hcp Al (P63/mmc), at 5 GPa; EAM (force field); relative enthalpy ΔH vs. the body-centered cubic structure -16.31 meV atom⁻¹